Formula  Symmetry  System  Method  Remark  Result
single C_Ru defect on a site 3.9 Å under the stepped (101̄5) surface of Ru  -  C shifts off the site during geometry optimization  RPBE on rescaled rev-vdW-DF2 geometries  the same calculation in rev-vdW-DF2 missed its lab check on pure metals  substitution energy (C taken from gaseous CH4 minus 2 H2, Ru returned to solid Ru) 4.38 eV
gas-phase dissociative electron attachment e⁻ + SnH(NMe2)2 → Sn(NMe2)2 + H⁻  -  -  ωB97M-V//ωB97X-D3(BJ)  not checked against measurements  thermochemical threshold energy at 0 K 0.41 eV
SiGe (F-43m) with In on 0.926% of the Si sites (2.2×10²⁰ cm⁻³)  -  ordered alloy, periodic array of neutral dopants, at the undoped r2SCAN lattice  DFT (r2SCAN)  the same calculation in HSE06 missed its lab check  change from spin-orbit coupling in the optical effective mass (undoped host with as many holes in rigid bands) 18 %
periclase (MgO)  -  magnesium-site germanium, neutral point defects, number density 1·10²⁰ cm⁻³  HSE06 (partly with r2SCAN force constants) + T-matrix and Boltzmann transport  the same calculation in r2SCAN missed its lab check  lattice thermal conductivity at 300 K (with only the defect's mass change) 46.3 W/(m K); lattice thermal conductivity at 300 K (with only the defect's force-constant change) 46.9 W/(m K)
Cl-terminated Ge(001)-(2×1)  -  reaction H2(g) + Cl* → H* + HCl(g) (exchange with a surface group; the two bonds swap partners) at a surface Sn atom next to Ge, 2.56 nm² slab cell  r2SCAN+rVV10  -  H-Sn distance at the transition state (a bond that the reaction forms) 1.93 Å; H-Cl distance at the transition state (a bond that the reaction forms) 1.58 Å; H-H distance at the transition state (a bond that the reaction breaks) 1.01 Å; Sn-Cl distance at the transition state (a bond that the reaction breaks) 2.75 Å; lower bound on the transition state's imaginary frequency 1055 cm-1
gas-phase EI fragmentation RhOBr₂ + e⁻ → [RhBr₂]⁺ + O + 2e⁻  -  -  PBE0-D3(BJ)//ωB97X-D3(BJ)  not checked against measurements; a ground state's spin is unsure  thermochemical threshold energy at 0 K 13.01 eV
bare RuAl(110)  -  C atom (bonded to N and 3 C) of intact adsorbed tBuNH2, coverage 1.00 per nm²  PBEsol ΔSCF on r2SCAN+rVV10 geometries  its lab check passed, but had no case like this; the hole is probably overscreened in this small cell  core-level C 1s binding energy (from the Fermi level, calibrated to one measured line) 286.60 eV
antipolar orthorhombic (Pbca) Hf0.5Zr0.5O2 with Y on 3.12% of the cation sites, Sc on 3.12% of the cation sites and compensating vacancies on 1.56% of the O sites  -  stress-free, one quasi-random Hf15Zr15YScO63 cell  HSE06 on r2SCAN+rVV10 geometries  not checked against measurements  highest filled level relative to the polar Pca21 phase's (aligned at the anions) -0.11 eV; lowest empty level relative to the polar Pca21 phase's (aligned at the anions) -0.01 eV
amorphous-phase Pt₂Al₃  -  rapidly cooled from the melt, vibrations excluded  PBEsol + Kubo-Greenwood  the same calculation in r2SCAN missed its lab check on glasses; a learned potential made the glass  residual resistivity 150 μΩ cm
monoclinic (P21/c) Hf0.5Zr0.5O2  -  clamped to the polar phase's (011) plane at -1% biaxial strain, in its own lowest orientation, one quasi-random Hf16Zr16O64 cell  DFT (PBEsol)  not checked against measurements  mean static permittivity (at fixed strain) 22.9; static permittivity normal to the film (at fixed strain, with its long axis at about 45° to the film's normal, its twofold axis in the film's plane and the normal within its acute angle) 19.8; mean optical permittivity 5.13; lowest principal static permittivity (at fixed strain) 17.1; middle principal static permittivity (at fixed strain) 23.7; highest principal static permittivity (at fixed strain) 27.8
tetragonal (P42/nmc) HfO2 with Ba on 3.12% of the cation sites and compensating vacancies on 1.56% of the O sites  -  clamped to the polar phase's (001) plane at +2% biaxial strain, in its own lowest orientation, one quasi-random Hf31BaO63 cell  r2SCAN+rVV10  the tetragonal cell is distorted, and is tetragonal only on average  mean Bader charge of Ba 1.55 e; mean Bader charge of Hf 2.73 e; mean Bader charge of O -1.37 e
the gas-phase reaction MoO2H2 → MoO2H + H  -  -  a collision-limit estimate on ωB97M-V//PBE0-D3(BJ)  not checked against measurements  log10 of an upper bound on the high-pressure rate constant in s⁻¹ (200 °C) -15.5; log10 of an upper bound on the high-pressure rate constant in s⁻¹ (300 °C) -9.8; log10 of an upper bound on the high-pressure rate constant in s⁻¹ (400 °C) -5.8
permingeatite (Cu₃SbSe₄)  -  r²SCAN geometry  DFT (PBEsol)  -  product ρλ of resistivity and mean free path (constant mean free path, along a) 36.8 ×10⁻¹⁶ Ω m²; product ρλ of resistivity and mean free path (constant mean free path, along c) 55.5 ×10⁻¹⁶ Ω m²; product ρλ of resistivity and mean free path (constant mean free path, from the conductivity's mean over directions) 41.5 ×10⁻¹⁶ Ω m²
polar orthorhombic (Pca21) HfO2 with Al on 12.5% of the cation sites and compensating vacancies on 3.12% of the O sites, with the dopants filling adjacent cation planes in turn, normal to the polar phase's c axis  -  stress-free, Hf28Al4O62 cell  DFT (LDA)  not checked against measurements  lattice constant a 5.158 Å; lattice constant b 4.953 Å; lattice constant c 4.970 Å
YCu  Pm3̄m  r²SCAN geometry  DFT (r2SCAN)  -  product ρλ of resistivity and mean free path (constant mean free path) 11.3 ×10⁻¹⁶ Ω m²
α-Al₂O₃  R3̄c  aluminum-site scandium, net charge 0 e  DFT (r2SCAN)  -  Bader charge of Al (one atom 3.7 Å from the defect's centre) 2.51 e; Bader charge of O (mean over 3 atoms 4.2 Å from the defect's centre) -1.67 e; Bader charge of O (mean over 2 atoms 5.0 Å from the defect's centre) -1.67 e
TiO₂ in the amorphous state  -  reaction Ti-O + NH3 → Ti-NH2 + H-O of one molecule with one Ti-O bond, molecule alongside, prior to cleavage of one 1.78 Å bond chosen for its low-lying saddle point, between the attacked Ti (bonded to 5 O) and the leaving O (bonded to 2 Ti, angle at O 131°)  r2SCAN+rVV10  a learned potential made the glass  distance from the attacked Ti to the leaving O 1.82 Å; distance from the attacked Ti to the molecule's N 2.16 Å; distance from the molecule's N to the transferred H 1.02 Å; distance from the leaving O to the transferred H 2.23 Å
gas-phase dissociation MoCp2Br2⁻ (in loosely held pieces) → MoCpBr2 + Cp⁻  -  -  ωB97M-V//ωB97X-D3(BJ)  not checked against measurements  dissociation energy at 0 K 2.77 eV
InGaZnO₄  P2/m  gallium-site platinum, cation-ordered structure, total magnetic moment 1 μB for q = 0 and 0 μB for q = -1  DD-r2SCAN + one-dimensional multiphonon theory with HSE06 coupling  from an extrapolated curve; other routes probably dominate; such values missed their lab check badly, and real capture can be far faster  direct multiphonon capture cross-section at 300 K (hole capture at charge -1) 3.2e-22 cm²
an antiparallel bilayer of WS2 midway between AbA BaB and AbA CbC stacking  -  sites lettered from the bottom, anions in capitals  HSE06-D3(BJ) on r2SCAN+rVV10 geometries  not checked against measurements; sensitive to the layer spacing, which this method didn't relax  energy relative to AbA BaB stacking 33.01 meV per unit cell
Ga₂O₃ in the amorphous state  -  Ga atom (bonded to 4 O; 3.60 Å from the defect) at interstitial H (charge -1; as H on metal; nearest metals Ga at 1.5 Å, Ga at 3.0 Å, Ga at 3.1 Å, Ga at 3.1 Å and Ga at 3.2 Å)  LAK on r2SCAN geometries  such values missed their lab check; a learned potential made the glass; usually not the lowest form at this charge  quadrupole coupling C_Q of ⁷¹Ga -24.1 MHz
near-interface Si dangling bond (back bonds: 2 Si, 1 O) in HfSiO₄ on Si(001)  -  0.6 Å deep in Si, interface 2, bottom Si(001)/HfSiO₄ interface  DFT (r2SCAN)  one site in one model; shallow levels aren't counted  stable charge with the Fermi level at the VBM of Si 1 e; stable charge with the Fermi level at the CBM of Si 0.00 e
zincblende Ge₀.₅Si₀.₅  F4̄3m  germanium-site magnesium, 1×10²⁰ neutral defects per cm³, each with 2 unpaired electrons, host modeled as ordered  HSE06 (partly with r2SCAN force constants) + T-matrix and Boltzmann transport  the same calculation in r2SCAN missed its lab check; leaves out scattering by the defect's spin or reorientation; the change in the bonds probably reaches beyond the atoms calculated; rough, as its electronic state depends on the k-points; the real, disordered material conducts heat much less well  mean phonon-defect scattering rate from the mass change alone (0.5 THz) 0.0041 ns⁻¹; mean phonon-defect scattering rate from the mass change alone (1 THz) 0.066 ns⁻¹; mean phonon-defect scattering rate from the mass change alone (1.5 THz) 0.34 ns⁻¹; mean phonon-defect scattering rate from the mass change alone (2 THz) 1.2 ns⁻¹; mean phonon-defect scattering rate from the mass change alone (3 THz) 11 ns⁻¹; mean phonon-defect scattering rate from the mass change alone (4 THz) 45 ns⁻¹
arsenic-doped silicon (Fd-3m) with a substitutional dopant concentration of 3.9×10²⁰ cm⁻³ (0.781 at.%)  -  periodically doped with neutral impurities, r2SCAN cell parameters from before doping, excluding SOC  TASK on r2SCAN geometries  not checked against measurements  dopant scattering potential for electrons (rms matrix element times cell volume, between states 0.58 Å⁻¹ apart and 0.04 eV from the band edge) 39 eV Å³
hydroxylated monoclinic ZrO2(-111), with 4.5 bridging OH per nm²  -  reaction O-H* + hexyne → O-(hexyne·H)* (hexyne = 3-hexyne), 1.33 nm² cell, gas at 10 Pa  transition-state theory on optB88-vdW//r2SCAN+rVV10  r2SCAN+rVV10 missed its lab check on sticking probabilities; a lower path may exist; the product can fall back, so it assumes a further step that takes 1 s  log10 of the net rate per site in s⁻¹, ignoring competing reactions (150 °C) -4.7; log10 of the net rate per site in s⁻¹, ignoring competing reactions (250 °C) -4.6; log10 of the net rate per site in s⁻¹, ignoring competing reactions (350 °C) -6.2; log10 of the net rate per site in s⁻¹, ignoring competing reactions (450 °C) -7.4
V_O in a-In-Ga-Zn-O (In:Ga:Zn = 1:3:6)  -  sample #1, 154 atoms  hybrid DFT (HSE06)  a learned potential made the glass; not checked against measurements; the RPA puts such levels lower in energy  transition level below conduction band (+2/0, between each charge's most stable site) 0.15 eV
dissociative attachment (e + Al(NH₂) → NH₂⁻ + Al, gas phase)  -  -  PBE0-D3(BJ)//ωB97X-D3(BJ)  not checked against measurements  thermochemical threshold energy at 0 K 3.67 eV
chlorine-terminated Si(111) surface  -  reaction AsH3(g) + Cl* → AsH2* + HCl(g) (exchange with a surface group; the two bonds swap partners) at a surface Si atom, periodic cell with a 1.15 nm² cross section  HSE06-D3(BJ)//r2SCAN+rVV10 with a CCSD(T) cluster correction  not checked against measurements  activation barrier (from the adsorbed state) 2.61 eV; transition-state energy (relative to the separated reactants) 2.43 eV; reverse barrier (from the adsorbed products) 2.34 eV; overall barrier (largest rise from any state to a later one, desorption included) 2.61 eV
gaseous Sn(NH2)  -  name: amidotin  ωB97X-D3(BJ)  -  Sn-N distance 2.010 Å
amorphous In-Ga-Zn oxide (In:Ga:Zn = 10:1:1)  -  In atom (bonded to 5 O; to 6 O without the defect; 3.89 Å from the defect) at an O vacancy (charge +2; the missing O was bonded to 2 In and 1 Zn; nearest metals In at 2.1 Å, Zn at 2.2 Å, In at 2.6 Å, In at 3.3 Å and In at 3.4 Å)  LAK on r2SCAN geometries  such values missed their lab check, which had only other elements; a learned potential made the glass  quadrupole coupling C_Q of ¹¹⁵In 156 MHz
amorphous In-Ga-Zn oxide (In:Ga:Zn = 3:1:1)  -  Ga atom (bonded to 4 O; to 5 O without the defect; 3.88 Å from the defect) at interstitial H (charge +1; as a hydroxyl; nearest metals In at 2.6 Å, Zn at 2.7 Å, In at 2.7 Å, Ga at 2.7 Å and In at 2.8 Å)  DFT (r2SCAN)  not checked against measurements; a learned potential made the glass; without the cell's charged background, about 0.2 eV higher per unit of positive charge; with the core hole its sign may differ  initial-state Ga 1s binding-energy shift (relative to its element's mean in the defect-free film) 0.26 eV; initial-state Ga 1s binding-energy shift (relative to the same atom without the defect) 0.23 eV
β-ZrF₄(100) with one ZrF₄ adunit  -  reaction Zr(CH3)* + F* + CH4(g) → Zr(CH3)2* + HF(g) at the added Zr atom (originally bonded to 6 F), lateral cell area of 1.54 nm²  r2SCAN+rVV10  not checked against measurements  reaction energy of the ligand's uptake 2.42 eV